DFT results

scalar-relativistic r2SCAN run on isolated Co⁰–Ru⁰ atom pair, lowest-energy electronic state found finished: energy of the second-lowest electron configuration found relative to the lowest at r = 0.3 Å = 0.67 eV, energy of the second-lowest electron configuration found relative to the lowest at r = 0.45 Å = 0.98 eV, energy of the second-lowest electron configuration found relative to the lowest at r = 0.7 Å = 0.63 eV, energy of the second-lowest electron configuration found relative to the lowest at r = 0.8 Å = 0.47 eV, energy of the second-lowest electron configuration found relative to the lowest at r = 0.9 Å = 0.01 eV, energy of the second-lowest electron configuration found relative to the lowest at r = 1 Å = 0.21 eV